First-principles data

1. Ba-Ni-Rh compound Ba2NiRh (space group #160): r2SCAN+rVV10 resistivity times mean free path along worst axis 110 ×10⁻¹⁶ Ω m², spin polarisation of current 46 %
2. Sc-Cu-In compound Sc2Cu2In (space group #136): DFT (r2SCAN) resistivity times mean free path along worst axis 24.0 ×10⁻¹⁶ Ω m²
3. Hf-Cu-Au compound HfCuAu (space group #107): DFT (r2SCAN) resistivity times mean free path along worst axis 29.0 ×10⁻¹⁶ Ω m², spin polarisation of current -2 %
4. Fe-Ni-Pt compound Fe6NiPt12 (space group #148): DFT (r2SCAN) resistivity times mean free path along worst axis 15.7 ×10⁻¹⁶ Ω m², spin polarisation of current 76 %
5. Y3ScSb4 (space group P2/c): r2SCAN+rVV10 resistivity times mean free path along worst axis 73.2 ×10⁻¹⁶ Ω m²
6. Ba2YPd3Sb4 (barium yttrium palladium antimonide) (space group #115): r2SCAN+rVV10 resistivity times mean free path along worst axis 116 ×10⁻¹⁶ Ω m²
7. Pr-Ni-In compound PrNiIn (space group #189): DFT (r2SCAN) resistivity times mean free path along worst axis 22.6 ×10⁻¹⁶ Ω m²
8. Ti2CuZn5 (space group I4/mmm): DFT (r2SCAN) resistivity times mean free path along worst axis 13.3 ×10⁻¹⁶ Ω m², spin polarisation of current -22 %
9. Nb2AuB2 (niobium gold boride) (space group #65): DFT (r2SCAN) resistivity times mean free path along worst axis 24.5 ×10⁻¹⁶ Ω m²
10. Sr-Pd-Ga compound SrPdGa11 (space group #12): DFT (r2SCAN) resistivity times mean free path along worst axis 17.6 ×10⁻¹⁶ Ω m²
11. Zr-Au-Al compound ZrAu6Al (space group #12): DFT (r2SCAN) resistivity times mean free path along worst axis 32.3 ×10⁻¹⁶ Ω m²
12. Ti4NbTe8 (titanium niobium telluride) (space group #12): r2SCAN+rVV10 resistivity times mean free path along worst axis 107 ×10⁻¹⁶ Ω m², spin polarisation of current 72 %
13. UPtGa (space group P-62m): DFT (r2SCAN) resistivity times mean free path along worst axis 63.8 ×10⁻¹⁶ Ω m²
14. La-Pd-Pt-In compound La2Pd3PtIn2 (space group #156): DFT (r2SCAN) resistivity times mean free path along worst axis 34.3 ×10⁻¹⁶ Ω m²
15. Y2V4Al3N3 (yttrium vanadium aluminum nitride) (space group #15): DFT (r2SCAN) resistivity times mean free path along worst axis 99.7 ×10⁻¹⁶ Ω m²
16. Li3ZnNb4O12 (lithium zinc niobium oxide) (space group #1): DFT (r2SCAN) resistivity times mean free path along worst axis 44.8 ×10⁻¹⁶ Ω m²
17. Ru-Pt compound Ru5Pt (space group #38): DFT (r2SCAN) resistivity times mean free path along worst axis 12.5 ×10⁻¹⁶ Ω m²
18. Mo-Al compound Mo4Al3 (space group #139): DFT (r2SCAN) resistivity times mean free path along worst axis 49.6 ×10⁻¹⁶ Ω m², spin polarisation of current 14 %
19. Hf-Ir-Sn compound Hf2Ir2Sn (space group #127): DFT (r2SCAN) resistivity times mean free path along worst axis 55.1 ×10⁻¹⁶ Ω m²
20. Y-Zn-Sn compound Y6Zn5Sn (space group #71): DFT (r2SCAN) resistivity times mean free path along worst axis 25.1 ×10⁻¹⁶ Ω m²
21. Ba7Sb3O2 (space group #139): r2SCAN+rVV10 resistivity times mean free path along worst axis 115 ×10⁻¹⁶ Ω m²
22. Sc-Pt-Cu compound Sc4Pt2Cu (space group #166): DFT (r2SCAN) resistivity times mean free path along worst axis 16.7 ×10⁻¹⁶ Ω m²
23. Ir6ZnGa5 (space group Cmmm): DFT (r2SCAN) resistivity times mean free path along worst axis 21.4 ×10⁻¹⁶ Ω m²
24. SrIrIn4 (space group Cmcm): DFT (r2SCAN) resistivity times mean free path along worst axis 24.3 ×10⁻¹⁶ Ω m²